Computed values

With r2SCAN, we obtain for monoclinic Al₃In₂N₂Sb₃ (space group Cm) an average distance from the N site to its 4 nearest neighbors of 2.143 Å. With r2SCAN, we obtain for monoclinic Ga₅AlN₄As₂ (space group Cm) an average distance from the N site to its 4 nearest neighbors of 2.008 Å. With r2SCAN, we obtain for In3Ga2NAs4 (space group Cm) an average distance from the N site to its 4 nearest neighbors of 2.195 Å. Calculations on AlIn3Ga4N6Sb2 (space group Pm) with r2SCAN yield an average distance from the N site to its 4 nearest neighbors of 2.066 Å. With HSE06, we obtain for Mg2Ge2NSb3 (space group C2) an average distance from the N site to its 4 nearest neighbors of 2.001 Å. With HSE06, we obtain for monoclinic In₅AlN₆ (space group Pm) an average distance from the N site to its 4 nearest neighbors of 2.118 Å.